compound & space group & functional & Debye temperature derived from elastic moduli [K] \\
\hline
Ga1 In3 P3 Sb1 & Cm & PBEsol & 273.9 \\
Hf2 Mo1 & Cmcm & PBEsol & 237.7 \\